compound, symmetry, case, functional, remark, surface energy [J/m2]
K3SiTe3(11-1) surface, C2/m, -, DFT-r2SCAN, -, 0.27
Lu2MnO3(CN2), P-6m2, (10-11) surface, r2SCAN+rVV10, may be polar, 1.31
Au2NbSbO6, C2/m, (111) surface, DFT-r2SCAN, perhaps lowered by a distortion, 0.83
Ni17La2(11-20) surface, R-3m, -, DFT-r2SCAN, -, 1.93